Simulation summary

Q: What does r2SCAN+U give for Tl2ZnVF6 in Fm-3m?
A: The Zn–F nearest-neighbor distance is 2.05 Å, the V–F nearest-neighbor distance is 2.11 Å and the Tl–F nearest-neighbor distance is 2.94 Å.

Q: What does DFT-r2SCAN give for IrHg2K2O6 in C2/m, no. 12?
A: The Ir–O nearest-neighbor distance is 1.86 Å, the Hg–O nearest-neighbor distance is 2.01 Å and the K–O nearest-neighbor distance is 2.69 Å.

Q: What does r2SCAN+rVV10 give for Cs3SbSeS3 in R3c, no. 161?
A: The Sb–S nearest-neighbor distance is 2.36 Å, the Sb–Se nearest-neighbor distance is 2.48 Å and the Cs–S nearest-neighbor distance is 3.46 Å.

Task: estimate the DFT-r2SCAN result for Sr2CaCu4O8 in Cmmm.
Answer: Cu–O nearest-neighbor distance 1.80 Å, Ca–O nearest-neighbor distance 2.43 Å and Sr–O nearest-neighbor distance 2.68 Å

Q: What does DFT-r2SCAN give for Hf2Ru3Ga2 in C2/m?
A: The Ru–Ga nearest-neighbor distance is 2.51 Å and the Hf–Ru nearest-neighbor distance is 2.70 Å.

Q: What does r2SCAN+U give for CrCuNa2F7 in Pnma, no. 62?
A: The Cr–F nearest-neighbor distance is 1.90 Å, the Cu–F nearest-neighbor distance is 1.90 Å and the Na–F nearest-neighbor distance is 2.22 Å.

Q: What does DFT-r2SCAN give for Cs3YTa2O8 in P-3m1?
A: The Ta–O nearest-neighbor distance is 1.80 Å, the Y–O nearest-neighbor distance is 2.28 Å and the Cs–O nearest-neighbor distance is 2.83 Å.

Q: What does DFT-r2SCAN give for Ga4AuAg3Ba2 in P-4m2, no. 115?
A: The Ag–Ga nearest-neighbor distance is 2.65 Å, the Au–Ga nearest-neighbor distance is 2.65 Å and the Ba–Ag nearest-neighbor distance is 3.54 Å.

Task: estimate the DFT-r2SCAN result for Ru2MnZr3 in P4/mmm, no. 123.
Answer: Zr–Ru nearest-neighbor distance 2.82 Å and Zr–Mn nearest-neighbor distance 2.86 Å

Q: What does DFT-r2SCAN give for Rb3PrO3 in Imma?
A: The Pr–O nearest-neighbor distance is 2.25 Å and the Rb–O nearest-neighbor distance is 2.72 Å.

Q: What does r2SCAN+U give for CuAg2HF6 in Pmn21, no. 31?
A: The H–F nearest-neighbor distance is 1.00 Å, the Cu–F nearest-neighbor distance is 1.87 Å and the Ag–F nearest-neighbor distance is 2.21 Å.

Task: estimate the r2SCAN+rVV10 result for AgMg2GaTe4 in I-42m.
Answer: Ga–Te nearest-neighbor distance 2.63 Å, Mg–Te nearest-neighbor distance 2.78 Å and Ag–Te nearest-neighbor distance 2.80 Å

Q: What does DFT-r2SCAN give for DyP5 in P21/m, no. 11?
A: The NN P–P separation is 2.16 Å and the Dy–P nearest-neighbor distance is 2.93 Å.

Q: What does DFT-r2SCAN give for GaInTi4C2 in P-6m2, no. 187?
A: The Ti–C nearest-neighbor distance is 2.11 Å, the Ti–Ga nearest-neighbor distance is 2.83 Å and the Ti–In nearest-neighbor distance is 3.02 Å.

Q: What does DFT-r2SCAN give for Ga12AuSc4 in Im-3m, no. 229?
A: The Au–Ga nearest-neighbor distance is 2.55 Å, the NN Ga–Ga separation is 2.67 Å and the Sc–Ga nearest-neighbor distance is 2.96 Å.

Q: What does r2SCAN+rVV10 give for Cs4HBr2Cl in P2/m, no. 10?
A: The Cs–H nearest-neighbor distance is 3.32 Å, the Cs–Cl nearest-neighbor distance is 3.43 Å and the Cs–Br nearest-neighbor distance is 3.54 Å.